Formula  Symmetry  Case  measured  Method  Remark  Result
Ge2IrRhSr  I-4m2, #119  -  -  PET-OMat-S (machine-learned potential)  without LO-TO splitting  top optical phonon 241 cm⁻¹
Fe3RuSc4  Im-3m, #229  -  -  HSE  doubtful: the cell isn't fully relaxed  energy of formation -0.21 eV per atom
BaCuPdSi  R3m, #160  -  -  r²SCAN  -  resistivity times mean free path, ρλ (in the basal plane) 11.05 10⁻¹⁶ Ω m²; resistivity times mean free path, ρλ (along c) 150.5 10⁻¹⁶ Ω m²
AgZn5  P-62m  -  -  HSE  -  density of states within about 0.2 eV of the Fermi level 0.136 states/eV per atom
Al2As3Ga  Imm2, #44  -  -  MACE-MPA-0 (machine-learned potential)  -  volume 23.5 Å³ per atom
LaSc2NO2  P-3m1  -  -  MACE-MPA-0 (machine-learned potential)  -  volume 13.1 Å³ per atom
fluorite-type NiSi2  -  (001) biaxial strain, ε∥ = +2%, ε⊥ = 0  -  r²SCAN  -  resistivity times mean free path, ρλ (in the basal plane) 13.34 10⁻¹⁶ Ω m²; resistivity times mean free path, ρλ (along c) 14.02 10⁻¹⁶ Ω m²; energy relative to the unstrained cell 10.82 meV/atom; mean in-plane stress, positive in tension 6.327 GPa
H6Li2O3S  Amm2, #38  -  -  SevenNet-0+D3(BJ) (machine-learned potential)  doubtful: the cell and its end members may not have kept one structure  energy of mixing from LiH3O2 and LiH3S2 in the C2/m structure 10.94 meV/atom
Al2O3  R-3  -  Al2O3 (α (sapphire), R-3c): band gap 8.8 eV  sX-LDA  -  theoretical band gap 7.61 eV
MgRh2B2  I4/mmm  -  -  HISS+SOC  -  theoretical band gap 0.00 eV
Bi2CuGa3Se2  P-4m2, #115  -  -  r²SCAN+D4  -  density of states within about 0.2 eV of the Fermi level 0.114 states/eV per atom
Ba2OP2Sr2  I4/mmm, #139  -  -  PBEsol+D3(BJ)  -  lowest optical phonon at the zone centre (negative if imaginary) 45.91 cm⁻¹